When Ga substituting for In (5-fold site) in Ba2Au4In3Sb (space group C222) (1 in 9) is calculated with r2SCAN meta-GGA, the unit cell dimension a is 6.945 Å, the length of lattice vector b is 6.953 Å, the lattice parameter c is 10.88 Å, the mean distance between the dopant and its 5 nearest neighbours is 2.584 Å and the relative change in volume per atom is -1.375 %.
We ran r2SCAN meta-GGA on W substituting for Nb (site 2 of 2) in TaNb2N3 (space group Imm2) (1 in 8) and found that its unit cell dimension a is 2.940 Å, its length of lattice vector b is 17.24 Å, its lattice parameter c is 5.094 Å, its mean distance between the dopant and its 6 nearest neighbours is 2.198 Å and its relative change in volume per atom is -0.678 %.